Calculated properties

When Bi2Se2S (space group R-3m) is calculated with r²SCAN+D4, the formation energy is -0.45 eV/atom.
When RhGe (rhodium germanide) (space group P21/c) is calculated with r²SCAN, the density is 10.00 g/cm³, the energy above competing phases is 64 meV/atom, the cohesive energy is 5.15 eV/atom and the states at Fermi level is 0.11 per eV per atom. As measured, RhGe (Pnma) has a density of 9.7 g/cm³ (experimental, not X-ray).